Calculations on the (100) surface plane of titanium mononitride (TiN) with BEEF-vdW, on RPBE's structures yield a H adsorption energy (BEEF-vdW) of 0.37 eV.
Calculations on the (0001) surface of Co2GaGe2 (P-3m1) with BEEF-vdW, on RPBE's structures yield a H adsorption energy (BEEF-vdW) of 0.11 eV, a ΔE_CO* (BEEF-vdW) of -1.25 eV and a BEEF-vdW adsorption energy of H relative to that of CO of 1.36 eV.
With BEEF-vdW, on RPBE's structures, we obtain for the (110) surface plane of tetragonal Zr$_3$Te (No. 82) a H adsorption energy (BEEF-vdW) of -0.75 eV.
With BEEF-vdW, on RPBE's structures, we obtain for the (100) surface plane of orthorhombic Fe$_7$Co$_4$Ga (No. 65) (slab: large) a H adsorption energy (BEEF-vdW) of -0.52 eV, a Cl adsorption energy (BEEF-vdW) of -1.62 eV and a ΔE_H* − ΔE_Cl* from BEEF-vdW of 1.09 eV.